Computed values

Task: estimate the r2SCAN meta-GGA result for PtSbTh [P-6m2].
Answer: formation energy -1.15 eV per atom

Task: estimate the HSE06+D3 result for MoTeSe [Pnnm].
Answer: formation energy -0.54 eV per atom

Task: estimate the r2SCAN+rVV10 result for F3KSn [Pnma].
Answer: formation energy -2.73 eV per atom

Task: estimate the r2SCAN+rVV10 result for P2Zn [I4122].
Answer: formation energy -0.22 eV per atom
Experiment gives P2Zn (phase not stated) a formation enthalpy of -101.7 kJ/mol (298 K).

Task: estimate the r2SCAN meta-GGA result for O5Ti3 [C2/m].
Answer: formation energy -3.23 eV per atom
In experiments on it, the formation enthalpy is -2458 kJ/mol (monoclinic).

Q: What does r2SCAN meta-GGA give for BPO3F2 [Cc]?
A: The formation energy is -2.63 eV per atom.

Q: What does r2SCAN+rVV10 give for Rb2Te3Zr [Cmc21]?
A: The formation energy is -1.20 eV per atom.

Q: What does r2SCAN+rVV10 give for AgBiPo2 [R-3m]?
A: The formation energy is -0.06 eV per atom.

Q: What does r2SCAN meta-GGA give for AcO3Sc [R-3c]?
A: The formation energy is -3.82 eV per atom.

Task: estimate the r2SCAN meta-GGA result for PbThV2O8 [I-4m2].
Answer: formation energy -2.82 eV per atom

Task: estimate the r2SCAN meta-GGA result for KBiF6 [R-3].
Answer: formation energy -2.39 eV per atom

Q: What does r2SCAN meta-GGA give for Pd2SbTe [P-6m2]?
A: The formation energy is -0.40 eV per atom.

Q: What does r2SCAN meta-GGA give for AgSbS2 [C2/c]?
A: The formation energy is -0.23 eV per atom.
Measurements on AgSbS2 (phase not stated) find a formation enthalpy of -103 kJ/mol (298 K, EMF).

Q: What does r2SCAN meta-GGA give for LuMgPd2 [P4/mmm]?
A: The formation energy is -0.80 eV per atom.

Task: estimate the r2SCAN meta-GGA result for BaTaNF4 [P4].
Answer: formation energy -3.17 eV per atom

Q: What does r2SCAN+rVV10 give for Cr3O12RbTl2 [C2/m]?
A: The formation energy is -1.65 eV per atom.

Task: estimate the r2SCAN meta-GGA result for Bi2O4TeTh [P4/mmm].
Answer: formation energy -2.14 eV per atom

Task: estimate the vdW-DF-cx result for HMgN [P4/nmm].
Answer: formation energy -0.65 eV per atom

Q: What does r2SCAN meta-GGA give for Nb2O3Ta [P4/mmm]?
A: The formation energy is -2.20 eV per atom.

Task: estimate the HSE06+D3 result for MoTe4W [P-6m2].
Answer: formation energy -0.24 eV per atom

Q: What does r2SCAN meta-GGA give for Mg3Ge [Fm-3m]?
A: The formation energy is 0.04 eV per atom.

Q: What does r2SCAN meta-GGA give for LaNi4Si [Cmmm]?
A: The formation energy is -0.50 eV per atom.

Task: estimate the r2SCAN meta-GGA result for Li5PdSe [P4/mmm].
Answer: formation energy -0.68 eV per atom

Q: What does r2SCAN meta-GGA give for BaCu2Ga [R-3m]?
A: The formation energy is -0.25 eV per atom.